* SnK4O4 in P-43m: r2SCAN (remark: doubtful: it includes the strain energy of another functional's geometry) enthalpy of formation -1.46 eV/atom
* MoHf2N3 in P-3m1: PBE enthalpy of formation -1.21 eV/atom
* TiTaCAl in R3m: SCAN (remark: doubtful: it includes the strain energy of another functional's geometry) enthalpy of formation -0.65 eV/atom
* Mg2HgSSe2 in Imm2: PBE enthalpy of formation -0.91 eV/atom
* HfPN3 in Amm2: PET-MAD-S 1.6 (machine-learned potential) enthalpy of formation -1.08 eV/atom
* FeCo in C2/m: PET-OMat-S (machine-learned potential) enthalpy of formation -0.03 eV/atom
* ZnCdS2 in P-6m2: PBE (remark: doubtful: it includes the strain energy of another functional's geometry) enthalpy of formation -0.54 eV/atom
* Ga2Nb3 in P4/mbm: RPBE (remark: doubtful: it includes the strain energy of another functional's geometry) enthalpy of formation -0.34 eV/atom